Relaxed structures from a DFT study of interstitial H near the interface of HfO2 on Ge(001)

They can include metastable forms and reference structures, such as a clean host or a free molecule. Learned potentials proposed many of the starting structures, and made any amorphous part.

A periodic cell (Ge176H9Hf74O172, charge +1), relaxed in HSE06:
431
Lattice="11.3521 11.3521 0 -11.3521 11.3521 0 -0.0988 -0.4446 27.7928" pbc="T T T"
Ge -0.253 8.767 0.445
Ge -0.288 20.101 0.443
Ge 0.298 2.304 0.539
Ge -5.446 7.943 0.495
Ge 5.82 7.946 0.519
Ge 0.354 13.808 0.523
Ge 3.254 4.918 0.644
Ge -3.197 5.5 0.569
Ge 8.736 11.251 0.624
Ge 2.649 11.4 0.615
Ge -3.257 16.868 0.581
Ge -8.72 11.307 0.67
Ge -2.553 11.252 0.715
Ge -6.266 14.551 0.696
Ge 5.124 14.592 0.691
Ge 3.332 16.348 0.678
Ge -1.506 6.999 1.671
Ge -4.257 9.764 1.747
Ge 7.066 9.76 1.721
Ge -1.562 18.365 1.69
Ge 1.417 4.009 1.93
Ge 4.152 6.854 1.913
Ge 4.202 12.718 1.933
Ge 1.284 9.905 1.981
Ge -7.173 12.675 1.952
Ge 1.473 15.446 1.956
Ge 4.241 18.238 1.952
Ge 1.271 21.175 2.011
Ge -1.34 1.316 2.087
Ge -1.26 12.723 2.092
Ge -4.458 15.432 2.084
Ge 6.915 15.474 2.096
Ge -0.059 5.569 3.154
Ge -5.682 11.207 3.217
Ge 5.66 11.211 3.201
Ge -0.074 16.95 3.158
Ge -2.849 8.38 3.255
Ge 2.76 8.395 3.253
Ge -2.895 19.749 3.263
Ge 2.785 19.725 3.281
Ge -2.865 14.086 3.364
Ge 8.474 14.083 3.363
Ge 5.581 5.59 3.47
Ge 0.011 11.25 3.544
Ge -8.593 13.995 3.454
Ge 2.783 14.018 3.452
Ge 5.625 16.953 3.511
Ge -0.028 22.569 3.524
Ge -1.448 4.209 4.706
Ge 1.346 6.959 4.654
Ge -7.12 9.823 4.681
Ge 4.225 9.821 4.666
Ge -4.276 12.599 4.704
Ge 7.06 12.602 4.699
Ge -1.449 15.573 4.709
Ge 1.353 18.302 4.668
Ge 4.175 4.116 4.81
Ge -4.258 7.044 4.787
Ge 7.049 7.035 4.767
Ge -1.486 9.785 4.769
Ge 4.194 15.477 4.818
Ge -1.511 21.127 4.778
Ge -9.968 12.64 4.903
Ge 1.418 12.666 4.919
Ge 2.756 5.585 6.14
Ge -0.031 8.367 6.133
Ge -5.687 14.048 6.134
Ge 5.668 14.045 6.141
Ge 2.757 16.919 6.143
Ge -0.038 19.718 6.123
Ge -0.054 2.787 6.188
Ge -2.841 5.61 6.175
Ge -5.708 8.45 6.162
Ge 5.624 8.449 6.164
Ge -8.495 11.214 6.203
Ge -2.882 11.231 6.164
Ge 2.872 11.212 6.211
Ge 8.453 11.238 6.165
Ge -0.051 14.143 6.189
Ge -2.866 16.969 6.159
Ge -4.281 4.15 7.537
Ge 4.178 7.009 7.549
Ge -4.287 15.507 7.537
Ge 4.191 18.351 7.523
Ge 1.378 21.141 7.54
Ge -1.485 1.338 7.563
Ge 1.377 4.204 7.602
Ge -1.428 7.008 7.613
Ge 1.39 9.788 7.553
Ge -4.285 9.851 7.594
Ge 7.053 9.853 7.595
Ge -7.082 12.668 7.598
Ge -1.473 12.682 7.563
Ge 4.284 12.662 7.609
Ge 1.383 15.544 7.606
Ge -1.439 18.36 7.594
Ge -0.036 -0.106 8.93
Ge -5.73 5.578 8.923
Ge 5.621 5.582 8.937
Ge -0.029 11.238 8.943
Ge -2.859 2.787 8.993
Ge 2.837 2.78 8.972
Ge -0.018 5.611 9.043
Ge 2.779 8.404 9.015
Ge -2.838 8.464 9.012
Ge 8.516 8.47 8.998
Ge -5.672 11.258 9.016
Ge 5.686 11.259 9.044
Ge -2.858 14.132 8.979
Ge 2.838 14.111 8.975
Ge -0.026 16.958 9.013
Ge 2.778 19.738 8.965
Ge 1.382 1.333 10.296
Ge -4.308 7.011 10.31
Ge 7.058 7.02 10.307
Ge -7.143 9.809 10.326
Ge 1.398 12.666 10.316
Ge -1.425 4.184 10.429
Ge 4.223 4.214 10.437
Ge 4.215 9.835 10.385
Ge -4.255 12.712 10.393
Ge 7.123 12.705 10.418
Ge -1.407 15.523 10.404
Ge 4.227 15.557 10.416
Ge 1.36 18.385 10.446
Ge 1.352 7.043 10.495
Ge -1.406 9.876 10.473
Ge 9.946 9.883 10.46
Ge -5.758 8.372 11.727
Ge 5.644 8.398 11.748
Ge -8.552 11.265 11.668
Ge -2.84 17.021 11.714
Ge 0.023 2.712 11.78
Ge -2.86 5.693 11.754
Ge 2.79 11.282 11.754
Ge -2.795 11.378 11.848
Ge -5.687 14.099 11.799
Ge 0.032 14.054 11.773
Ge 5.68 14.117 11.788
Ge 2.734 16.932 11.846
Ge 2.758 5.609 11.888
Ge 8.602 11.385 11.885
Ge 0.012 19.83 11.936
Ge -0.011 8.489 11.995
Ge -4.365 9.936 13.009
Ge -4.109 4.1 13.12
Ge 7.049 9.943 13.063
Ge -7.217 12.688 13.101
Ge 4.181 12.737 13.136
Ge -4.109 15.456 13.093
Ge -7.179 6.972 13.222
Ge 4.206 7.04 13.245
Ge 1.315 4.164 13.26
Ge -9.857 9.967 13.268
Ge -1.343 12.754 13.339
Ge 1.327 15.508 13.27
Ge -1.439 18.355 13.283
Ge -1.276 1.387 13.405
Ge -1.515 7.056 13.361
Ge 1.474 9.962 13.356
Ge -5.503 5.617 14.336
Ge -5.457 17.019 14.292
Ge -5.888 11.172 14.425
Ge 5.536 11.237 14.445
Ge -0.546 5.133 14.492
Ge -3.307 8.405 14.531
Ge 8.232 8.372 14.469
Ge -2.28 14.673 14.549
Ge -0.55 16.451 14.493
Ge 2.664 2.587 14.588
Ge -2.254 3.333 14.555
Ge -8.2 8.749 14.587
Ge 3.255 8.84 14.635
Ge 2.661 13.939 14.65
O -4.646 7.186 14.69
O 6.863 7.191 14.69
Ge 0.268 11.578 14.815
Ge -10.961 11.523 14.855
O -6.988 9.981 15.246
O 4.404 10.111 15.252
H -5.084 11.862 15.536
H 6.34 11.949 15.542
O -9.742 12.747 15.548
O 1.51 12.764 15.464
O -7.523 14.53 15.692
H -0.092 5.406 15.921
H -0.076 16.717 15.906
O -5.441 16.587 16.013
O -5.521 5.24 16.069
O 3.546 14.172 16.129
O -2.692 3.102 16.247
O 2.753 8.446 16.214
O 8.133 8.808 16.194
O -3.791 8.952 16.153
O -2.723 14.381 16.227
O 2.522 19.763 16.158
O -0.311 22.142 16.244
O 3.129 5.749 16.28
O -0.491 11.05 16.267
O 3.024 16.919 16.335
O -2.919 6.053 16.67
O -2.788 17.266 16.687
Hf 6.726 7.101 16.832
Hf -4.809 7.176 16.874
O -0.025 19.206 16.996
O 5.219 8.21 17.139
Hf 4.073 4.399 17.318
O -6.519 7.969 17.321
O 2.144 10.672 17.41
O -7.093 12.016 17.383
Hf 1.902 18.199 17.396
Hf -3.809 4.279 17.476
Hf 2.131 6.985 17.517
O 0.456 8.085 17.453
Hf -7.293 9.788 17.544
O -9.237 10.59 17.523
O 8.132 11.92 17.463
O 4.376 11.987 17.519
O -5.563 14.403 17.478
O 5.811 14.451 17.528
Hf -3.834 15.534 17.472
Hf 3.997 15.703 17.549
O -1.648 8.892 17.577
O -3.272 11.899 17.574
Hf 4.102 9.776 17.748
Hf 2.488 12.651 17.658
O 2.29 3.257 17.84
O 0.341 5.726 17.89
Hf 0.196 10.02 17.946
Hf -8.978 12.562 17.877
O 0.341 16.937 17.884
Hf 0.336 20.985 17.928
Hf -1.396 6.942 18.005
Hf 8.074 9.879 18.003
O -5.333 10.354 17.953
Hf -5.196 12.5 18.025
Hf -3.283 9.888 18.09
O 6.202 10.42 18.054
Hf 6.28 12.562 18.092
O 2.201 14.647 18.141
Hf -1.415 17.964 18.212
Hf -1.587 1.478 18.437
O -5.37 5.639 18.434
O -5.407 17.031 18.35
O -3.727 7.802 18.547
O 7.81 7.752 18.513
O 0.464 1.178 18.636
O 9.927 10.681 18.593
O 0.442 12.393 18.568
Hf -1.674 12.873 18.599
O -0.869 3.437 18.817
O 2.906 5.512 18.826
O 2.903 8.324 18.817
O 8.013 14.049 18.902
O -0.894 14.757 18.9
O 2.885 17.012 18.876
O 1.918 19.649 18.859
Hf 0.98 4.222 19.045
O -2.804 5.295 18.989
O -3.377 14.099 18.953
O -2.969 16.603 18.982
O -1.519 10.816 19.113
O -1.026 19.672 19.231
Hf 0.881 15.582 19.315
O -7.396 9.87 19.596
O 1.026 10.098 19.827
O 4.302 10.121 19.796
O 2.883 12.475 19.761
O -1.108 7.133 19.943
O -5.706 12.279 19.913
O -8.567 12.411 19.894
O 4.259 15.036 19.91
Hf -4.474 17.847 19.938
Hf -4.442 6.494 19.952
O 5.943 12.337 20.031
O -7.106 15.002 19.993
O 0.637 21.6 20.001
O 7.982 10.089 20.084
O -3.795 10.276 20.074
O -0.965 17.151 20.169
Hf -2.301 3.867 20.384
O -1.42 1.443 20.477
Hf -2.25 15.342 20.47
O -5.379 8.167 20.579
O 6.096 8.203 20.603
Hf 9.909 9.688 20.615
Hf 1.037 12.08 20.583
O 1.218 2.948 20.66
Hf -8.968 9.067 20.716
Hf 2.71 9.136 20.708
Hf -5.709 10.244 20.711
O -1.602 12.935 20.651
Hf 0.891 0.908 20.795
Hf 3.439 5.379 20.803
O 1.283 5.518 20.826
O 1.119 14.108 20.834
Hf 3.466 16.75 20.836
Hf 6.073 10.302 20.943
Hf 4.42 13.35 20.924
Hf -6.998 13.376 21.029
O 1.355 16.666 21.023
Hf -2.147 10.743 21.145
O -3.524 5.273 21.276
O 3.407 7.306 21.337
O -3.435 16.831 21.337
O 3.32 18.689 21.339
O 5.413 5.749 21.418
O -0.857 4.593 21.541
O -5.954 5.791 21.492
Hf -0.309 6.757 21.665
O -1.959 19.547 21.884
O -1.947 8.989 21.977
O 2.044 10.847 21.988
O -0.884 15.333 22.037
Hf -0.431 17.878 21.997
O 0.727 19.629 22.026
O -3.131 2.976 22.133
O 0.926 8.317 22.056
O -7.275 9.536 22.082
O -9.49 10.817 22.071
O -3.328 14.47 22.101
O 4.19 9.505 22.191
O 10.599 10.883 22.187
O -0.399 11.322 22.162
O -6.046 11.696 22.323
Hf 0.885 3.936 22.417
Hf -6.227 7.728 22.412
Hf 5.151 7.725 22.416
O 7.804 11.451 22.374
O 5.282 11.697 22.428
Hf 9.292 12.646 22.424
O 2.888 4.463 22.541
O -3.166 11.749 22.539
O 3.156 13.173 22.527
O 5.409 14.427 22.484
O -8.33 13.082 22.563
O -6.1 14.522 22.622
Hf 1.125 15.162 22.622
O 3.14 15.765 22.587
O -4.697 9.316 22.746
Hf -4.595 15.905 22.739
O 0.061 1.985 22.754
Hf -4.584 4.484 22.781
O 6.684 9.226 22.834
Hf -1.719 13.39 22.88
O -1.795 6.68 23.075
O -4.532 6.737 23.338
Hf 0.549 9.857 23.29
Hf -7.811 11.193 23.346
O 6.738 6.704 23.383
Hf 3.528 11.23 23.384
Hf 0.548 21.145 23.435
O 0.295 13.484 23.535
O 0.738 17.023 23.505
O -1.801 17.698 23.52
O 0.444 5.637 23.609
Hf -2.977 8.318 23.586
Hf 8.354 8.137 23.705
Hf -4.671 11.169 23.902
Hf 6.605 11.146 24.027
Hf 3.935 14.54 23.975
Hf -7.603 14.643 23.995
O 4.576 7.497 24.345
O -8.979 9.778 24.332
O 2.337 9.754 24.275
O -6.697 7.462 24.366
O -1.004 9.075 24.424
O 1.609 3.412 24.514
O 9.441 12.454 24.546
O -1.981 14.749 24.513
O -1.046 20.369 24.46
O -1.268 3.5 24.626
O -3.548 4.468 24.583
O 5.247 16.044 24.612
Hf -1.666 5.561 24.725
O -6.439 10.391 24.697
O -1.954 12.323 24.694
O 1.965 15.017 24.687
O -4.148 15.997 24.722
O 4.868 10.42 24.779
O 0.236 -0.056 24.93
Hf 0.143 2.008 24.867
O 4.631 4.801 24.903
O -3.365 9.937 24.907
O 8.006 9.923 24.892
O -7.695 12.746 24.94
O 3.124 12.721 24.943
O 6.813 13.001 24.873
O -4.584 12.877 25.026
O 0.337 11.203 25.08
Hf -2.129 16.699 25.207
Hf 5.988 6.303 25.316
Hf -5.134 6.373 25.279
O -3.088 6.987 25.347
Hf 1.136 13.053 25.307
Hf 1.452 5.641 25.448
Hf 1.422 17.005 25.458
O -3.308 18.392 25.517
Hf -2.977 2.658 25.562
Hf -7.716 8.799 25.606
Hf 3.581 8.821 25.587
Hf -1.553 10.593 25.611
Hf 9.728 10.627 25.609
H -7.158 12.433 25.671
O 2.179 18.791 25.707
O 2.188 7.386 25.77
Hf -2.997 13.615 25.851
O -0.333 5.806 26.174
O -0.388 16.989 26.154
O -6.058 7.822 26.645
O 5.171 7.815 26.684
O -0.26 13.76 26.683
O -0.512 2.205 26.768
O 2.466 4.654 26.859
H 0.368 7.979 26.946
O 8.498 11.761 26.941
O 2.656 16.252 26.887
O -2.82 15.439 27.003
H 0.335 19.259 26.959
O -2.897 3.889 27.132
O -2.773 11.856 27.07
H -5.858 13.737 27.082
H 5.486 13.779 27.066
O 3.249 9.905 27.24
O -8.032 9.901 27.253
O -4.586 6.082 27.564
O -1.46 9.697 27.597
O 9.898 9.685 27.564
O 1.524 12.236 27.6
O -4.714 17.396 27.64
O -9.935 12.05 27.729

A periodic cell (Ge176H9Hf74O172, net moment 1 μB), relaxed in HSE06:
431
Lattice="11.3521 11.3521 0 -11.3521 11.3521 0 -0.0988 -0.4446 27.7928" pbc="T T T"
H 1.008 1.633 0.098
Ge -3.121 5.516 0.495
Ge -5.438 7.926 0.478
Ge 5.808 7.987 0.548
Ge -0.261 8.745 0.469
Ge -8.733 11.323 0.537
Ge 0.339 13.838 0.524
Ge -0.268 20.093 0.513
Ge 2.64 11.442 0.631
Ge -3.325 16.866 0.578
Ge -2.557 11.225 0.72
Ge -6.39 14.564 0.665
Ge 5.111 14.598 0.667
Ge 3.293 16.347 0.697
Ge 3.01 4.818 0.794
Ge 9.036 11.466 0.769
Ge -1.495 6.986 1.728
Ge -4.271 9.752 1.75
Ge 7.152 9.867 1.668
Ge -1.601 18.363 1.701
Ge 4.062 6.841 1.875
Ge -7.253 12.681 1.932
Ge 4.236 18.253 1.93
Ge -0.925 1.748 2.035
Ge 1.282 9.916 1.973
Ge 4.208 12.737 1.952
Ge 1.462 15.442 2.001
Ge 6.991 15.432 2.011
Ge 1.264 21.268 2.011
Ge 1.12 3.81 2.078
Ge -1.284 12.736 2.08
Ge -4.547 15.426 2.055
Ge -5.722 11.22 3.186
Ge 5.687 11.22 3.191
Ge -0.099 16.959 3.164
Ge 2.783 19.771 3.248
Ge -0.085 5.585 3.272
Ge -2.86 8.391 3.274
Ge 2.742 8.403 3.264
Ge 8.431 8.436 3.251
Ge -2.912 14.098 3.334
Ge 8.546 14.061 3.342
Ge 5.524 5.607 3.446
Ge 5.675 16.94 3.429
Ge -0.046 -0.022 3.508
Ge -0.004 11.263 3.531
Ge -8.628 13.966 3.518
Ge 2.784 14.017 3.477
Ge 1.347 18.337 4.639
Ge 1.338 6.991 4.702
Ge 7.022 7.05 4.737
Ge -7.127 9.834 4.683
Ge 4.226 9.84 4.652
Ge 9.849 9.821 4.737
Ge -4.308 12.608 4.686
Ge 7.077 12.629 4.679
Ge -1.482 15.576 4.694
Ge 4.159 4.123 4.816
Ge -1.507 4.233 4.771
Ge -4.268 7.036 4.783
Ge -1.492 9.802 4.776
Ge 4.23 15.496 4.785
Ge 1.408 12.662 4.924
Ge -9.956 12.605 4.983
Ge -5.694 14.063 6.139
Ge 5.68 14.061 6.131
Ge 2.772 16.943 6.099
Ge -2.891 16.985 6.142
Ge -0.042 19.754 6.098
Ge -0.063 2.797 6.202
Ge -2.874 5.631 6.224
Ge 2.751 5.596 6.159
Ge -0.04 8.397 6.162
Ge -5.714 8.453 6.151
Ge 5.612 8.459 6.155
Ge 2.869 11.215 6.213
Ge -2.899 11.253 6.154
Ge 8.455 11.256 6.151
Ge -0.069 14.152 6.173
Ge -8.478 11.195 6.255
Ge -4.288 15.519 7.541
Ge 4.183 18.362 7.518
Ge -1.49 1.344 7.569
Ge -4.302 4.16 7.563
Ge 1.368 4.213 7.613
Ge -1.438 7.029 7.635
Ge 4.179 7.021 7.556
Ge 1.39 9.807 7.574
Ge -4.29 9.86 7.585
Ge 7.052 9.866 7.577
Ge -7.074 12.678 7.616
Ge -1.484 12.697 7.563
Ge 4.286 12.678 7.595
Ge 1.388 15.562 7.567
Ge -1.445 18.381 7.564
Ge 1.374 21.13 7.561
Ge -0.04 -0.1 8.934
Ge -5.748 5.591 8.933
Ge 5.621 5.595 8.943
Ge -2.865 2.792 9
Ge 2.832 2.79 8.979
Ge 2.781 8.413 9.027
Ge -2.844 8.488 9.019
Ge 8.515 8.484 8.983
Ge -5.664 11.265 9.024
Ge -0.035 11.259 8.951
Ge 5.685 11.27 9.032
Ge -2.856 14.15 8.988
Ge 2.832 14.127 8.956
Ge -0.023 16.974 8.985
Ge 2.775 19.732 8.98
Ge -0.02 5.623 9.053
Ge 1.379 1.338 10.3
Ge -4.316 7.028 10.307
Ge 7.064 7.037 10.303
Ge -7.144 9.815 10.328
Ge 1.402 12.683 10.314
Ge -1.427 4.188 10.432
Ge 4.22 4.225 10.439
Ge 4.223 9.849 10.39
Ge -4.248 12.721 10.4
Ge 7.118 12.708 10.419
Ge -1.39 15.542 10.4
Ge 4.21 15.568 10.414
Ge 1.356 7.05 10.505
Ge -1.408 9.892 10.479
Ge 9.943 9.889 10.459
Ge 1.354 18.381 10.452
Ge -2.862 5.706 11.741
Ge -5.757 8.383 11.732
Ge -8.553 11.271 11.67
Ge -2.824 17.05 11.708
Ge 0.02 2.713 11.786
Ge 5.655 8.411 11.755
Ge 2.794 11.294 11.759
Ge -5.69 14.112 11.796
Ge 0.045 14.068 11.779
Ge 5.668 14.126 11.777
Ge 2.759 5.613 11.901
Ge -2.79 11.39 11.858
Ge 8.602 11.391 11.886
Ge 2.73 16.934 11.858
Ge 0.011 19.839 11.936
Ge -0.01 8.498 11.994
Ge -4.358 9.943 13.015
Ge -4.116 4.111 13.094
Ge 7.061 9.951 13.078
Ge -7.219 12.699 13.097
Ge 4.182 12.753 13.145
Ge -4.099 15.476 13.068
Ge -7.175 6.978 13.223
Ge 4.216 7.046 13.25
Ge 1.311 4.163 13.267
Ge -9.861 9.975 13.271
Ge -1.329 12.759 13.342
Ge 1.336 15.512 13.291
Ge -1.436 18.38 13.3
Ge -1.28 1.385 13.414
Ge -1.511 7.056 13.352
Ge 1.477 9.965 13.359
Ge -5.497 5.619 14.333
Ge -5.425 17.044 14.285
Ge -5.888 11.184 14.417
Ge 5.539 11.245 14.444
Ge -2.277 3.336 14.536
Ge -0.56 5.129 14.489
Ge -3.29 8.403 14.522
Ge 8.255 8.412 14.518
Ge -2.274 14.689 14.517
Ge -0.547 16.466 14.492
Ge 2.657 2.58 14.594
Ge -8.203 8.752 14.583
Ge 3.257 8.841 14.641
O -4.636 7.188 14.685
O 6.883 7.221 14.699
Ge 2.665 13.938 14.677
Ge 0.273 11.574 14.828
Ge -10.967 11.519 14.876
O -6.99 9.992 15.234
O 4.393 10.126 15.237
H -5.088 11.873 15.533
O 1.511 12.759 15.484
H 6.339 11.935 15.561
O -9.746 12.741 15.551
O -7.509 14.538 15.666
H -0.105 5.402 15.917
H -0.087 16.712 15.913
O -5.405 16.594 16
O -5.506 5.229 16.062
O -2.761 3.109 16.21
O 2.777 8.447 16.231
O 8.141 8.842 16.247
O -3.734 8.94 16.156
O 3.557 14.145 16.16
O -2.733 14.399 16.188
O 2.531 19.755 16.156
O 3.163 5.751 16.268
O -0.484 11.009 16.27
O 3.033 16.907 16.346
O -0.303 22.108 16.258
O -2.903 6.048 16.676
O -2.772 17.296 16.682
Hf 6.734 7.118 16.837
Hf -4.785 7.171 16.865
O -0.012 19.202 17.015
O 5.255 8.271 17.11
Hf 4.095 4.383 17.308
O -6.492 7.982 17.291
O 0.474 8.068 17.444
O 2.151 10.671 17.416
O -7.074 12.019 17.387
O -5.544 14.397 17.443
Hf -3.829 15.535 17.438
Hf 1.901 18.196 17.397
Hf -3.812 4.275 17.482
Hf 2.141 6.955 17.509
Hf -7.268 9.799 17.523
O -9.226 10.582 17.533
O 4.418 11.922 17.509
O 8.131 11.892 17.546
O -3.234 11.886 17.58
O 5.81 14.436 17.562
Hf 4.012 15.712 17.572
O -1.624 8.856 17.673
Hf 2.523 12.646 17.676
O 2.332 3.236 17.837
Hf 4.071 9.755 17.757
O 0.377 5.691 17.865
O -5.307 10.36 17.935
Hf -8.962 12.546 17.929
O 0.339 16.928 17.878
Hf -1.356 6.897 18.045
Hf 0.204 9.999 17.958
Hf -5.164 12.5 18.014
Hf 0.337 20.994 17.951
Hf -3.265 9.878 18.104
Hf 8.137 9.862 18.13
Hf 6.29 12.554 18.116
O 2.218 14.642 18.158
Hf -1.416 17.987 18.197
O -5.419 17.039 18.331
O -5.379 5.634 18.423
O 6.234 10.369 18.378
O 7.785 7.74 18.534
O -3.746 7.809 18.548
Hf -1.578 1.491 18.596
O 0.462 12.385 18.582
Hf -1.662 12.85 18.642
O 0.477 1.209 18.675
O 9.957 10.747 18.691
O 2.934 5.488 18.806
O 2.908 8.28 18.832
O -0.86 3.47 18.858
O -3.38 14.087 18.923
O 8.04 14.077 18.935
O -0.896 14.746 18.902
O 2.886 17.014 18.885
O 1.899 19.634 18.864
O -2.817 5.316 18.978
O -2.984 16.591 18.961
Hf 1.012 4.19 19.051
O -1.497 10.803 19.153
O -1.153 19.761 19.163
Hf 0.879 15.574 19.307
O -7.38 9.853 19.569
O 1.042 10.087 19.827
O 4.185 10.148 19.788
O 2.913 12.509 19.762
Hf -4.452 6.512 19.944
O -5.662 12.267 19.906
O -8.518 12.405 19.909
O 4.276 15.063 19.934
Hf -4.48 17.83 19.923
O -1.027 7.005 19.983
O 5.934 12.391 20.045
O -7.023 15.009 19.952
O 0.671 21.595 20.011
O -3.777 10.256 20.084
O -0.977 17.181 20.134
O 8.025 10.121 20.203
Hf -2.274 3.948 20.404
Hf -2.267 15.339 20.441
O -1.332 1.527 20.639
O -5.383 8.173 20.571
O 6.054 8.193 20.558
Hf 1.085 12.07 20.593
O 1.218 2.915 20.68
Hf -8.943 9.057 20.704
Hf 2.668 9.089 20.733
Hf 9.945 9.728 20.701
Hf -5.706 10.247 20.705
O -1.629 12.94 20.677
Hf 3.456 5.356 20.783
O 1.306 5.47 20.777
Hf 5.991 10.298 20.776
O 1.085 14.095 20.846
Hf 0.924 0.888 20.879
Hf 3.445 16.754 20.852
Hf -6.931 13.395 21.015
Hf 4.442 13.394 20.973
O 1.334 16.651 21.012
Hf -2.131 10.664 21.18
O -3.441 5.413 21.298
O -3.417 16.848 21.325
O 5.431 5.735 21.422
O 3.41 7.273 21.385
O 3.326 18.684 21.351
O -5.941 5.78 21.488
O -0.834 4.537 21.667
Hf -0.247 6.71 21.766
O -1.957 19.521 21.886
O 0.695 19.567 21.947
O -3.23 3.04 22.01
O 0.933 8.345 22.046
O -1.961 8.88 21.982
O -7.234 9.536 22.045
O 2.068 10.828 21.993
O -3.371 14.46 22.038
O -0.924 15.381 22.027
Hf -0.508 17.839 21.997
O -9.451 10.758 22.079
O -0.383 11.284 22.15
O 4.215 9.512 22.158
O 10.709 10.878 22.237
O -6.029 11.694 22.342
Hf 0.943 3.906 22.443
O 2.977 4.298 22.428
Hf -6.213 7.745 22.416
Hf 5.173 7.745 22.398
O 5.366 11.685 22.387
O -8.269 13.043 22.47
O 3.159 13.131 22.524
O 8.084 11.599 22.597
O -3.141 11.714 22.554
O 5.383 14.452 22.581
Hf 1.077 15.172 22.618
O 3.096 15.741 22.575
Hf -1.91 1.593 22.678
Hf -4.563 4.511 22.711
O -6.082 14.52 22.703
Hf -4.6 15.908 22.718
O -4.679 9.313 22.756
O 6.753 9.253 22.79
O 0.287 1.884 22.923
Hf -1.784 13.382 22.866
O -1.681 6.579 23.27
O -4.538 6.787 23.34
Hf 0.583 9.87 23.313
O 0.892 5.782 23.419
O 6.722 6.712 23.384
Hf -7.826 11.165 23.369
Hf 3.591 11.231 23.367
Hf 0.573 21.021 23.409
O 0.215 13.509 23.547
O 0.691 17.033 23.507
O -1.9 17.64 23.531
Hf -2.953 8.255 23.641
Hf 8.342 8.137 23.69
Hf -4.691 11.117 23.906
Hf 6.718 11.135 23.972
Hf -7.69 14.485 23.99
Hf 3.877 14.575 24.028
O -8.907 9.594 24.212
O -1.739 3.377 24.277
O -6.735 7.419 24.34
O 4.575 7.529 24.334
O 2.372 9.78 24.283
O 1.635 3.499 24.448
O -0.984 9.083 24.422
O -1.063 20.242 24.414
O -2.198 14.769 24.472
O -3.876 4.674 24.59
O -6.455 10.405 24.704
O -1.979 12.335 24.714
O 9.776 12.296 24.69
O 1.89 15.023 24.683
Hf -1.935 5.393 24.85
O 4.909 10.445 24.763
O -4.49 15.984 24.763
O 4.964 16.052 24.844
O -3.353 9.903 24.915
O -8.466 12.652 24.858
Hf 0.835 1.609 25.001
O 3.946 4.893 25.031
O 8.022 9.874 24.962
O 3.1 12.74 24.951
O -4.649 12.852 25.024
O 7.102 12.897 24.974
O -10.956 10.946 25.052
O 0.328 11.211 25.077
Hf 1.905 5.621 25.182
Hf -2.231 16.682 25.238
Hf -5.188 6.296 25.27
Hf 5.946 6.364 25.333
Hf 1.112 13.063 25.307
O -3.105 6.995 25.426
Hf 1.345 16.984 25.476
O -3.411 18.37 25.539
Hf -7.727 8.725 25.595
Hf 3.624 8.892 25.613
Hf 9.813 10.475 25.632
Hf -1.558 10.587 25.612
Hf -2.649 2.325 25.762
O 2.281 7.396 25.834
O 2.155 18.736 25.751
O -0.16 5.36 25.931
Hf -3.078 13.566 25.863
O -0.502 16.992 26.118
O -0.202 2.566 26.456
O -6.059 7.79 26.632
O 5.18 7.872 26.7
O -0.276 13.787 26.682
O -2.583 4.165 26.885
H 0.306 7.851 26.965
O 8.788 11.89 27.003
H -6.026 13.765 27.033
H 5.436 13.752 27.039
O -2.921 15.43 26.976
O 2.437 16.183 26.969
H 0.343 19.224 27.028
O 1.963 4.575 27.061
O -2.805 11.825 27.073
O 3.255 9.975 27.243
Ge 0.039 4.161 27.34
O -8.011 9.807 27.262
O -9.818 12.052 27.337
O -4.584 6.05 27.568
O -1.455 9.679 27.593
O 9.967 9.71 27.631
O 1.502 12.259 27.602
O -4.782 17.398 27.645
